DFT results

Compound, Symmetry, System, Theory, Work function [eV]
CrCoPt2, P4/mmm, (212) surface, r2SCAN meta-GGA, 4.64
GdZnGa intermetallic, "P63/mmc, hexagonal", (11-24) surface plane, r2SCAN meta-GGA, 3.53
ZrAuGa2, P4/mmm, (110) surface, DFT (PBEsol), 4.03
LaAl12 intermetallic, "I4/mmm, tetragonal", (001) surface plane, r2SCAN meta-GGA, 4.09
HfZr2Rh3 intermetallic, "Immm, orthorhombic", (110) surface plane, r2SCAN+rVV10, 3.95
Zr5Sb3S(21-32) surface, "P63/mcm, hexagonal", -, DFT (PBEsol), 3.87
Tb5NiPb3 intermetallic, "P63/mcm, hexagonal", "(10-12) surface plane, NSP calculation", r2SCAN meta-GGA, 3.47
V5CAs3(0001) surface, "P63/mcm, hexagonal", -, r2SCAN meta-GGA, 4.16
calcium hafnium rhodium silicide CaHfRh4Si4, "P4/mmm, tetragonal", (001) surface plane, r2SCAN meta-GGA, 2.43
tantalum vanadium carbide TaV3C, "Pnma, orthorhombic", (102) surface plane, DFT (PBEsol), 4.14
sodium platinum boride NaPt3B, "P6/mmm, hexagonal", (10-12) surface plane, r2SCAN meta-GGA, 4.35
NdPd2Ge, Pnma, (100) surface, r2SCAN meta-GGA, 2.78